DFT results

## ordered SnS₀.₅Se₁.₅ [Pm]
MACE-MPA-0+D3(BJ) (machine-learned potential) results
atomic volume: 25 A^3/atom

## orthorhombic palladium monosilicide(010) surface, thickness t = 3.5 Å
MACE-MPA-0 (machine-learned potential) results
remark: doubtful
surface energy γ: 1.0 J/m²